Computed values

compound; symmetry; functional; remark; E_mix (ref. CdInPSe and CdGaPSe, both R3m) [meV atom⁻¹]
Cd3In2GaP3Se3; Cm; LDA; doubtful: it includes the strain energy of another functional's geometry; -2.393